Computed values

| crystal | space group | case | theory | result |
|---|---|---|---|---|
| Zr₃Mn₃N | Fd3̄m, #227 | - | r2SCAN | V/N 16.1 A^3/atom |
| Sr₃YFeN₄ | P2₁, #4 | - | r2SCAN | D_calc 4.73 g cm⁻³; E_hull (compound itself excluded from the hull) 49 meV/atom; cohesive energy per atom 4.72 eV per atom; DOS at the Fermi level 0.05 per eV per atom |
| In3AsS6 | C2/m | - | r2SCAN+rVV10 | D_calc 4.59 g cm⁻³; E_hull (compound itself excluded from the hull) 22 meV/atom; cohesive energy per atom 3.55 eV per atom |
| Tm₃ScS₆ | Ia3̄, #206 | U: 5, valence: 3 | r2SCAN+U, with Tm³⁺ and U = 5 eV | r2SCAN+U energy of the highest occupied 4f state -4.3 eV; energy position of the first unoccupied 4f state from r²SCAN+U 2.0 eV |